reaction Ti(C6H6)2(g) + 1/2 [AlI3]2(g) + 3/2 H2(g) → TiAl(s) + 2 C6H6(g) + 3 HI(g); CCSD(T) with measured sublimation enthalpies and rev-vdW-DF2's formation energy of the solid; enthalpy of reaction at 298 K 2.75 eV
Mg adatom on free-standing 1L 1H-TaS<sub>2</sub> with one V_Ta point defect; r2SCAN+rVV10 on rev-vdW-DF2 geometries (remark: this method missed its lab check; noisy, as this method makes the sheet falsely magnetic); maximum binding energy over all sites, relative to the free atom (positive = bound) 5.55 eV; energy at the most stable site relative to an adatom on the pristine sheet -2.88 eV
non-crystalline InGaZnO<sub>4</sub> formed by cooling at 3 kelvin per picosecond, O atom (bonded to 2 In, 1 Ga and 1 Zn; 3.05 Å from the defect) at interstitial H (charge +1; as a hydroxyl; nearest metals Zn at 2.4 Å, In at 2.6 Å, In at 2.7 Å, Zn at 2.9 Å and Zn at 3.0 Å); r²SCAN (remark: not checked against measurements; a learned potential made the glass; without the cell's charged background, about 0.2 eV higher per unit of positive charge; with the core hole its sign may differ); initial-state contribution to the O 1s binding energy shift from the average over O atoms in the defect-free film 0.86 eV; O 1s binding energy shift without final-state effects, relative to the same atom in the absence of the defect 0.23 eV
H<sub>2</sub>SO<sub>4</sub>-assisted Si-O hydrolysis step in aqueous etching of SiO<sub>2</sub> (modeled by the SiF<sub>3</sub>-OSi(OH)<sub>3</sub> cluster), 3 more waters included explicitly, 1 mol dm⁻³ etchant with its components already associated, proceeds associatively, not by the lowest path found; LC-ωPBE-D3(BJ)/SMD//B3LYP-D4 (remark: this method missed its lab check; rough, as a constrained structure stands in for a saddle; the vibrations don't confirm a saddle); Gibbs free energy of activation ΔG‡ at 25 °C for the greatest climb from the reactants or any previously reached minimum 61.3 kJ mol⁻¹
HfF<sub>4</sub>(100) with a single extra HfF<sub>4</sub> formula unit, reaction Hf* + F* + H2(g) → HfH* + HF(g) at the added Hf atom (originally bonded to 6 F), A = 1.52 nm² per surface cell; r2SCAN+rVV10 (remark: not checked against measurements); ΔE of ligand uptake 2.01 eV
H2O impurity (one molecule, intact or as two OH) in amorphous 1:3:6 In-Ga-Zn oxide, averaged over sites bordering voids; HISS (remark: a learned potential made the glass; not checked against measurements, and a related check on crystals missed); energy change on splitting the molecule into two hydroxyl groups -0.51 eV
Rh [Fm-3m], interstitial Cl, most stable site, Cl next to 6 Rh, Cl taken from Cl2 gas; PBEsol on rescaled r2SCAN geometries (remark: not checked against measurements; the small cell strains the interstitial, raising its energy); energy of solution ΔE<sub>sol</sub> (ZPE not included) 5.32 eV; energy of solution corrected for zero-point vibrations using r2SCAN frequencies 5.38 eV
gaseous Rh(O2CH), name: (formato)rhodium; ωB97M-V//ωB97X-D3(BJ); spin multiplicity of the lowest electronic state 3